Ba2SH2 [P-3m1], Sb_S, sublattice concentration 1/6 | WC | total magnetic moment per cell 1 Bohr magnetons | maximum local spin moment 0.352 Bohr magnetons
HfZrNbS6, sheet | GGA-PBEsol | electronic DOS in a window of about ±0.4 eV centered on the Fermi energy 0.397 states/eV per atom
Sc4ZrCu [P4/mmm] | DFT-LDA | electronic DOS in a window of about ±0.4 eV centered on the Fermi energy 1.404 states/eV per atom
WMn2 [Fd-3m] | LAK | electronic DOS in a window of about ±0.4 eV centered on the Fermi energy 1.161 states/eV per atom